First-principles data

amorphous In-Ga-Zn oxide (In:Ga:Zn = 3:1:1), O atom (bonded to 3 In and 1 Zn; 3.88 Å from the defect) at an O vacancy (charge +2; the missing O was bonded to 4 In; nearest metals In at 2.2 Å, In at 2.4 Å, In at 2.5 Å, In at 2.8 Å and Zn at 3.3 Å) by HSE06 on r2SCAN geometries (remark: such values missed their lab check; a learned potential made the glass; includes a lasting rearrangement of the glass) -> ¹⁷O C_Q -3.32 MHz
a-In–Ga–Zn–O with cation ratio In:Ga:Zn = 1:4:1, O atom (bonded to 2 Ga and 1 Zn; 2.90 Å from the defect) at interstitial H (charge +1; as a hydroxyl; nearest metals Zn at 2.4 Å, Ga at 2.5 Å, Ga at 2.5 Å, In at 2.7 Å and In at 2.8 Å) by HSE06 on r2SCAN geometries (remark: such values missed their lab check; a learned potential made the glass) -> ¹⁷O C_Q 5.43 MHz
gallium zinc oxide (amorphous, 1 Ga per 2 Zn), O atom (bonded to 4 Zn; 2.61 Å from the defect) at interstitial H (charge -1; as H on metal; nearest metals Zn at 1.6 Å, Zn at 2.0 Å, Zn at 2.7 Å, Zn at 2.9 Å and Zn at 3.0 Å) by LAK on r2SCAN geometries (remark: such values missed their lab check; a learned potential made the glass; usually not the lowest form at this charge; includes a lasting rearrangement of the glass) -> ¹⁷O C_Q 1.39 MHz
amorphous In-Ga oxide (In:Ga = 1:2), O atom (bonded to 1 In and 2 Ga; 2.60 Å from the defect) at an O vacancy holding one H (charge -1; as H on metal; the missing O was bonded to 1 In and 3 Ga; nearest metals Ga at 1.4 Å, Ga at 2.0 Å, Ga at 2.3 Å, In at 3.1 Å and Ga at 3.3 Å) by DFT (r2SCAN) (remark: such values missed their lab check; a learned potential made the glass; metals trap two of the electrons, and in HSE06 such forms are almost never as stable as charge +1) -> ¹⁷O C_Q 4.33 MHz, η (EFG) 0.76
indium zinc oxide (amorphous, 5 In per 1 Zn), O atom (bonded to 2 In and 2 Zn; 3.22 Å from the defect) at interstitial H (charge +1; as a hydroxyl; nearest metals Zn at 2.4 Å, In at 2.6 Å, Zn at 2.7 Å, In at 2.7 Å and In at 2.8 Å) by HSE06 on r2SCAN geometries (remark: such values missed their lab check; a learned potential made the glass) -> ¹⁷O C_Q 3.09 MHz
indium gallium oxide (amorphous, 1 In per 5 Ga), O atom (bonded to 3 Ga; 3.03 Å from the defect) at an O vacancy holding one H (charge +1; as H on metal; the missing O was bonded to 1 In and 2 Ga; nearest metals Ga at 1.9 Å, Ga at 2.1 Å, In at 2.2 Å, Ga at 3.6 Å and Ga at 3.6 Å) by LAK on r2SCAN geometries (remark: such values missed their lab check; a learned potential made the glass; the sign means little, as η is near 1) -> ¹⁷O C_Q -4.28 MHz
indium zinc oxide (amorphous, 1 In per 5 Zn), O atom (bonded to 4 Zn; 3.93 Å from the defect) at interstitial H (charge -1; as a hydroxyl; nearest metals Zn at 2.4 Å, Zn at 2.6 Å, Zn at 2.7 Å, Zn at 2.9 Å and Zn at 3.0 Å) by LAK on r2SCAN geometries (remark: such values missed their lab check; a learned potential made the glass; it may ionize in a larger cell; metals trap two of the electrons, and in HSE06 such forms are almost never as stable as charge +1) -> ¹⁷O C_Q -1.79 MHz
a-In–Ga–Zn–O with cation ratio In:Ga:Zn = 1:1:4, O atom (bonded to 1 Ga and 3 Zn at 1.86 to 2.10 Å), undefected host, quenched structure no. 5 by DFT (r2SCAN) (remark: such values missed their lab check; a learned potential made the glass) -> ¹⁷O C_Q 4.21 MHz, η (EFG) 0.40